Formula  Space group  Theory  Result
FrCs₃At₄  Im3̄m, No. 229  HSE06 hybrid DFT  enthalpy of formation -1.78 eV per atom
Ti2W2CN  Imm2  r2SCAN+SOC  DOS within ~0.2 eV of EF 0.603 states/eV per atom